First-principles data

Task: estimate the PBEsol result for Cu4PtAl5 (P4/mmm, tetragonal) (remark: without LO-TO splitting).
Answer: highest-frequency Γ mode without LO–TO splitting 354 cm⁻¹

Task: estimate the HSE06 result for A15 V3Ir.
Answer: N(E) within ~0.4 eV of E_F 0.406 states/eV per atom and highest Gamma-point phonon wavenumber of the calculated cell 332.5 cm⁻¹